* orthorhombic La4SnSe2S [Imma]: r2SCAN+rVV10 (remark: metallic, and in good metals electrons carry most of the heat) ratio of bulk modulus to shear modulus 1.80, longitudinal acoustic velocity 4.41 km/s, transverse speed of sound 2.49 km/s, mean sound velocity vm 2.77 km/s, Debye temperature θD 268 K, κL,min 0.55 W m-1 K-1
* orthorhombic CsYbAlTe3 [Cmcm]: r2SCAN+rVV10 Cs 5p orbital occupancy per atom 6.0, EF-referenced center of mass of the occupied Cs 5p partial DOS -10.10 eV, Yb 5d orbital occupancy per atom 1.6, Yb 4f orbital occupancy per atom 13.8, EF-referenced center of mass of the occupied Yb 4f partial DOS -0.14 eV, Al 3p orbital occupancy per atom 1.8